Simulation summary

Q: What does r2SCAN meta-GGA give for IrMo2B2 (#127)?
A: The main component Vzz of the EFG tensor at Ir is 5.09 ×10²¹ V/m² and the EFG asymmetry parameter η at the Ir site is 0.00.

Q: What does r²SCAN + spin-orbit coupling give for Bi2Sr5OS (#123) (remark: The undoped crystal's own electrons and holes change the coefficient by 10 μV/K or more up to 10¹⁸ per cm³ at 900 K, and the second set's often at heavier doping and lower temperature too. Those values hang on the gap, and on giving electrons and holes the same relaxation time. r2SCAN usually makes a gap too narrow. HSE06 gives these bands a gap of 0.90 eV)?
A: The intrinsic conductivity normalised by the relaxation time τ at room temperature is 1e-06 ×10¹⁸ per Ω m s.

Q: What does r²SCAN+rVV10 give for TiCu3Te3Se (#160)?
A: The lowest plasmon excitation energy is 16.12 eV and the width of the hyperbolic frequency range is 0.00 eV.

Q: What does r²SCAN + spin-orbit coupling give for FeV3S6 (R-3)?
A: The mL(S) with spins along the c direction is 0.003 μB, the orbital moment per Fe atom (M ∥ a) is 0.060 μB and the orbital moment per S atom (M ∥ a) is 0.002 μB.